Computed values

YCuOTe (P4/nmm, No. 129) | r2SCAN meta-GGA | root-mean-square displacement of yttrium along the c axis at 298 K: 0.089 Å | square root of the mean-square displacement (MSD) of Y along an axis normal to c at 298 K: 0.077 Å | root-mean-square displacement of copper along the c axis at 298 K: 0.132 Å | square root of the mean-square displacement (MSD) of Cu along an axis normal to c at 298 K: 0.161 Å | root-mean-square displacement of oxygen along the c axis at 298 K: 0.096 Å | square root of the mean-square displacement (MSD) of O along an axis normal to c at 298 K: 0.077 Å
Zr₂Se₃S (Pmn2₁, No. 31) | r2SCAN+rVV10 | root-mean-square displacement of sulfur atoms along a at 298 K: 0.086 Å | S rms displacement from equilibrium along b, ⟨u_b²⟩^(1/2), at 298 K: 0.093 Å | root-mean-square displacement of sulfur along the c axis at 298 K: 0.099 Å
SrTeO3 (P21/c) | r2SCAN meta-GGA | root-mean-square displacement of strontium atoms along a at 298 K: 0.100 Å | Sr rms displacement from equilibrium along b, ⟨u_b²⟩^(1/2), at 298 K: 0.085 Å | root-mean-square displacement of strontium along the c axis at 298 K: 0.098 Å | root-mean-square displacement of tellurium atoms along a at 298 K: 0.092 Å | Te rms displacement from equilibrium along b, ⟨u_b²⟩^(1/2), at 298 K: 0.082 Å | root-mean-square displacement of tellurium along the c axis at 298 K: 0.090 Å
La2W2O9 (P-1) | r2SCAN meta-GGA | root-mean-square displacement of oxygen atoms along a at 298 K: 0.091 Å | O rms displacement from equilibrium along b, ⟨u_b²⟩^(1/2), at 298 K: 0.099 Å | root-mean-square displacement of oxygen along the c axis at 298 K: 0.095 Å
NiPtGeO₆ (P-31c, No. 163) | r2SCAN+U | root-mean-square displacement of oxygen along the c axis at 298 K: 0.076 Å | square root of the mean-square displacement (MSD) of O along an axis normal to c at 298 K: 0.069 Å
galenobismutite (PbBi₂S₄) | r2SCAN+rVV10 | root-mean-square displacement of lead atoms along a at 298 K: 0.141 Å | Pb rms displacement from equilibrium along b, ⟨u_b²⟩^(1/2), at 298 K: 0.134 Å | root-mean-square displacement of lead along the c axis at 298 K: 0.140 Å | root-mean-square displacement of bismuth atoms along a at 298 K: 0.124 Å | Bi rms displacement from equilibrium along b, ⟨u_b²⟩^(1/2), at 298 K: 0.103 Å | root-mean-square displacement of bismuth along the c axis at 298 K: 0.134 Å
BaTa2O6 (C2/m) | r2SCAN meta-GGA | root-mean-square displacement of barium atoms along a at 298 K: 0.162 Å | Ba rms displacement from equilibrium along b, ⟨u_b²⟩^(1/2), at 298 K: 0.084 Å | root-mean-square displacement of barium along the c axis at 298 K: 0.102 Å | root-mean-square displacement of tantalum atoms along a at 298 K: 0.072 Å | Ta rms displacement from equilibrium along b, ⟨u_b²⟩^(1/2), at 298 K: 0.061 Å | root-mean-square displacement of tantalum along the c axis at 298 K: 0.076 Å
LiNdTi₂O₆ (Pmc2₁, No. 26) | r2SCAN meta-GGA | root-mean-square displacement of titanium atoms along a at 298 K: 0.064 Å | Ti rms displacement from equilibrium along b, ⟨u_b²⟩^(1/2), at 298 K: 0.064 Å | root-mean-square displacement of titanium along the c axis at 298 K: 0.061 Å | root-mean-square displacement of oxygen atoms along a at 298 K: 0.077 Å | O rms displacement from equilibrium along b, ⟨u_b²⟩^(1/2), at 298 K: 0.076 Å | root-mean-square displacement of oxygen along the c axis at 298 K: 0.079 Å